Computed values

[DFT-r2SCAN] Ca₂Ni₄AgP₃ in P4̄m2: energy of formation = -0.67 eV per atom
[DFT-PBEsol] NaH₂PO₄ in Fdd2: energy of formation = -1.90 eV per atom [experimental value: NaH2PO4 (P21/c): formation enthalpy = -1543.9 kJ/mol (298 K)]
[PET-MAD-S 1.6 (machine-learned potential)] Au4AgSb in Cmmm: energy of formation = 0.06 eV per atom
[HSE06+BSE] Ba2ZnF6 in I4/mmm, -3% biaxial strain in the (110) plane: binding energy of the lowest direct exciton = 1.447 eV, energy of the lowest bright exciton = 7.177 eV, refractive index at 589 nm with excitons = 1.633